gas-phase electron-impact dissociative ionization AsOI2 + e⁻ → I⁺ + AsOI + 2e⁻ | ωB97M-V//ωB97X-D3(BJ) (remark: not checked against measurements) | Eth (thermochemical, 0 K) 10.64 eV